Computed values

rock-salt cadmium telluride [Fm-3m] by r²SCAN -> a-axis lattice constant 6.087 Å, crystal density 7.070 g/cm3, mean distance to the closest neighbouring atom 3.043 Å, mean Te–neighbor distance (6 nearest neighbors) 3.043 Å [expt.: CdTe (F-43m): density 5.86 g/cm³ (300 K)]